HISS + transition-state theory with a kT/h prefactor predicts that a Ga dangling bond (backed by two Sb and one O) near the interface of Al2O3 on Ga-terminated GaSb(001) (0.2 Å into the GaSb from interface 1, the upper cation-terminated (001) face of GaSb against Al2O3, total charge 0, reaction: Ga• + H2 → Ga-H + H) (remark: one path at one site in one model; the released atom ends up bonded, not free; not checked against measurements) has a lg(k_f/s⁻¹), ZPE-corrected, at 125 °C of -4.9 and a lg(k_f/s⁻¹), ZPE-corrected, at 400 °C of 2.6.

r²SCAN+rVV10 on r²SCAN geometries gives an interstitial Ba impurity in hydrogenated silicon carbonitride dielectric (amorphous SiCN:H, [H] = 39 at.%) (charge state 0, averaged over the lowest-energy site in each cell) (remark: not checked against measurements; the glass is a bond-switching model) a solution energy relative to bulk Ba of -1.47 eV and an E_sol (ref. free Ba atom) of -3.66 eV.

transition-state theory on rev-vdW-DF2//r²SCAN+rVV10 (no better than guessing on published processes) predicts that the initial uptake of HfCl4 after the inhibitor pyridine (100 Pa; a full layer wherever it stays) on clean Cu(111) vs. AlN(0001) with 75% of the top-layer Al atoms capped by NH2 and the other 25% by NH3 (p_precursor = 10 Pa) (remark: this method missed its lab check on sticking probabilities; first steps on ideal surfaces, not a film's selectivity; the limits are for a further step that takes 1 s or no time; this approach missed its lab check on selectivity; uptake on Cu(111) is rough) has a lower limit of the common logarithm of the Cu(111)-to-AlN uptake-rate ratio at 150 °C of -8.0, a lower limit of the common logarithm of the Cu(111)-to-AlN uptake-rate ratio at 250 °C of -8.6, a lower limit of the common logarithm of the Cu(111)-to-AlN uptake-rate ratio at 350 °C of -8.9, an upper limit of log10 of the uptake rate on Cu(111) over that on AlN at 150 °C of 0.8, an upper limit of log10 of the uptake rate on Cu(111) over that on AlN at 250 °C of 1.6 and an upper limit of log10 of the uptake rate on Cu(111) over that on AlN at 350 °C of 2.1.

optB88-vdW//r²SCAN+rVV10 gives the reaction Hf(OtBu)4 → C16H35HfO4* + H* (by C-H scission; Hf(OtBu)4 = tetrakis(tert-butoxo)hafnium) at a full inhibitor layer of butylphosphonic acid (bound by BuPO3H2 → PC4H10O3* + ½ H2; 5.4 per nm²) on clean W(110) (supercell area of 1.48 nm²) (remark: not checked against measurements; a surface atom is drawn up, over an unknown barrier; from a constrained structure, not a true saddle) a ΔE‡ relative to the separated reactants of 6.83 eV, a ΔE‡ (from the adsorbed state) of 8.04 eV and a transition-state energy difference between the inhibited and uninhibited surfaces (inhibited − uninhibited, each at its best site) of 9.18 eV.

PBEsol gives sulfur interstitial migration in alpha-quartz silicon(IV) oxide (P3221) (path: the lowest for long-range travel along one line, charge 0) (remark: a rival form or path lies close; not checked against measurements) a migration volume (positive if pressure raises the barrier) of -8.8 Å³, a biaxial strain sensitivity of the activation energy for migration, (001) plane, tension positive of 8 meV/%, a smallest signed change in migration barrier per unit tensile strain over all orientations, uniaxial stress along [100] of -4 meV/% and a max. dE_m/dε over orientations (uniaxial stress ∥ [100], tensile ε > 0) of 18 meV/%.

r²SCAN predicts that a-In-Ga-Zn-O (In:Ga:Zn = 1:1:4) containing an H_i defect (E_F at the CBM, referenced to ½H2) (remark: a learned potential made the glass; not checked against measurements) has a standard deviation of the site-dependent formation energy for the charge state q = +1 of 0.20 eV and a formation energy standard deviation across sites (charge -1, -1 state restricted to the hydride) of 0.29 eV.

optB88-vdW on rev-vdW-DF2 geometries predicts that an ordered monolayer of the sulfonic acid C8H18O3S (R-SO3H → RSO3* + H*, R = octyl, H* on a surface anion) on WO3(001) (monoclinic, clean surface) (remark: not checked against measurements; a small difference, which magnifies errors; at one density or more, protons moved, so the layer isn't quite the equation's product) has a grafting energy per additional molecule between grafting densities of 1.84 and 3.69 nm⁻² (negative = favourable) of -2.3 eV.

PBEsol on HSE06 geometries predicts that P_Ge-V_Si in zinc-blende Si0.5Ge0.5 (an ordered alloy, charge -2, spin 1/2, about Cs symmetry, nucleus: Si with 4 Ge at 2.40 Å, 6.24 Å from the atom with the most spin, mean of 2 alike) (remark: the isotropic part lacks core polarization) has an isotropic HFCC of ²⁹Si of -7.55 MHz and an anisotropic HF interaction constant b for ²⁹Si (defined by A∥ = a + 2b) of -0.89 MHz.